DFT results

1. Rb2UO2Se2 in C2/m: r2SCAN+rVV10 electron occupation of the 4p subshell per rubidium atom 6.0, occupied Rb 4p band center relative to the valence band maximum -9.80 eV, electron occupation of the 6d subshell per uranium atom 2.3, occupied U 6d band center relative to the valence band maximum -3.72 eV, electron occupation of the 5f subshell per uranium atom 2.7, occupied U 5f band center relative to the valence band maximum -2.24 eV
2. V2Rh3Ir3 in Pmmm: r2SCAN resistivity–mean free path product along the worst axis 11.6 ×10⁻¹⁶ Ω m²